First-principles data

| compound | system | functional | remark | E_TS relative to the separated reactants [eV] |
|---|---|---|---|---|
| amorphous SiO2 with 4.1 Si-CH3 per nm² | reaction C-H* + RuO4 → C-(RuO4·H)*, 1.45 nm² cell | rev-vdW-DF2//r²SCAN+rVV10 | r2SCAN+rVV10 missed its lab check on barriers; may include the release of crowding strain; one patch of a glass that a learned potential made; the slab may have a lower form | 0.89 |